Computed values

- monoclinic Ga3In2AsSb4 (space group Cm): r²SCAN mass density 5.551 g cm⁻³, mean nearest-neighbor separation 2.618 angstrom, lattice constant a 14.51 angstrom, cell parameter along the b axis 4.395 angstrom, cell parameter along the c axis 10.77 angstrom, ∠(a, c) of the conventional cell 119.3 deg